DFT results

Within DFT-HSE06, chromium hopping between interstitial positions in rhombohedral LaAlO3 (path: the lowest for long-range travel, charge +2) (remark: rough, as the host's stress is far from linear; a rival form or path lies close; not checked against measurements) is found to have a migration volume ΔVm = ∂Em/∂P of 4.6 Å³. V_Ag-mediated Nb_Ag diffusion in fcc Ag (path: the lowest for long-range travel) was studied in DFT-r2SCAN (remark: a rival form or path lies close; the same calculation in PBEsol missed its lab check), where its migration volume ΔVm = ∂Em/∂P equals 1.9 Å³, its minimum ∂Em/∂ε_biax over orientations, (111) plane, tensile strain positive equals -36 meV/%, its highest slope of migration energy vs. tensile biaxial strain in the (111) plane among hop orientations equals 10 meV/%, its minimum strain derivative of the migration barrier over orientations, uniaxial stress along [100] (tensile strain positive) equals -61 meV/% and its largest (most positive) strain coefficient of the migration energy among orientations, under uniaxial tension along [100] equals 28 meV/%.